InGaZnO4 (P2/m), N on O's site next to Si on Ga's site, Ga and Zn ordered in rows, charge +1, spin 1/2, on the O site with 2 Ga and 2 Zn at a mean 2.03 Å, about C1 symmetry, nucleus: In with 6 O at 2.13 to 2.28 Å, 3.26 Å from the atom with the most spin by DFT-HSE06 (remark: the isotropic part lacks core polarization) → principal ¹¹⁵In hyperfine value (smallest in size) -13.2 MHz, principal ¹¹⁵In hyperfine value (middle in size) -13.5 MHz, principal ¹¹⁵In hyperfine value (largest in size) -14.2 MHz
bixbyite diindium trioxide (Ia-3), complex of N at the O position and N at the O position, charge +1, spin 1/2, about C2 symmetry, nucleus: In with 4 O at 2.12 to 2.16 Å and 2 N at 2.22 Å, 2.22 Å from the atom with the most spin by DFT-HSE06 (remark: the isotropic part lacks core polarization) → principal ¹¹⁵In hyperfine value (smallest in size) -397 MHz, principal ¹¹⁵In hyperfine value (middle in size) -467 MHz, principal ¹¹⁵In hyperfine value (largest in size) -475 MHz